r2SCAN+rVV10 predicts that tetragonal Ba2Eu2Bi2O in I4/mmm has a volume of 32.5 Å³/atom. r2SCANh predicts that tetragonal Cd3BeS4 in I-42m has a volume of 22.0 Å³/atom.